Calculations on an O vacancy with 2 N in place of 2 O beside it near the interface of amorphous HfO₂ on amorphous In₂O₃ (0.6 Å into the amorphous In2O3 from interface 1) with TASK (remark: one site in one model; one charge is only metastable; the glass itself may hold the carrier; the defect moves or rebonds away from this site; a nearby site is lower; a lower state of another sort isn't counted; includes a wider rearrangement of the stack; an unsure charge correction; the same calculation in HSE06 missed its lab check) yield an E(+4/+3) − EV, with EV of amorphous In₂O₃ of -0.24 eV.